Computed values

According to DFT (r2SCAN), Zn substituting for Al in ThAl4C4 (space group I4/m) (1 in 12) has an a-axis length of 8.227 angstrom, a c of 3.345 angstrom, a mean dopant-site bond length (CN = 4) of 2.125 angstrom and a relative variation of the volume per atom of 0.480 %.
At the DFT (PBE) level, an In-on-Au substitution (site 2 of 2) in Sn$_{2}$Ag$_{3}$Au$_{3}$ (space group Amm2) (1 of 12 replaced) shows an a-axis length of 4.931 angstrom, a cell length b of 6.176 angstrom, a c of 10.42 angstrom, a mean dopant-site bond length (CN = 12) of 3.076 angstrom and a relative variation of the volume per atom of 1.496 %.
According to DFT (PBE), Se substituting for P in LiHgP (space group R3m) (under +3% of biaxial strain in the (111) plane, 12.5% Se) has an a-axis length of 4.486 angstrom, a c of 10.69 angstrom, a mean dopant-site bond length (CN = 8) of 2.850 angstrom and a relative variation of the volume per atom of 1.603 %.
At the DFT (PBE) level, HfSnSi2O8 (space group I-4m2) shows an a-axis length of 6.606 angstrom and a c of 6.053 angstrom.
According to DFT (PBE), Se substituting for P (next to 1 Al and 3 Ga) in Ga2AlP3 (space group Cm) (1 in 15) has an a-axis length of 6.768 angstrom, a cell length b of 11.74 angstrom, a c of 3.906 angstrom, a mean dopant-site bond length (CN = 4) of 2.562 angstrom and a relative variation of the volume per atom of 1.095 %.
At the DFT (r2SCAN) level, As substituting for C (site 2 of 2) in Si2CGe (space group P3m1) (1 in 8) shows an a-axis length of 3.563 angstrom, a c of 11.73 angstrom, a mean dopant-site bond length (CN = 4) of 2.418 angstrom and a relative variation of the volume per atom of 5.550 %.
According to DFT (PBE), Zr substituting for Ti in TiNbCN (space group R3m) (1 in 7) has an a-axis length of 3.106 angstrom, a c of 15.36 angstrom, a mean dopant-site bond length (CN = 6) of 2.240 angstrom and a relative variation of the volume per atom of 1.944 %.
At the DFT (PBE) level, a Cd-on-Ga substitution in InGaZnO$_{4}$ (IGZO) (space group R3m) (1 of 4 replaced) shows an a-axis length of 3.404 angstrom, a c of 26.27 angstrom, a mean dopant-site bond length (CN = 5) of 2.170 angstrom and a relative variation of the volume per atom of 3.073 %.